First-principles data

## Fe5Co3PtNi (Amm2, #38), -2% biaxial strain in the (001) plane
PBEsol results
net magnetic moment μ: 1.82 μB per atom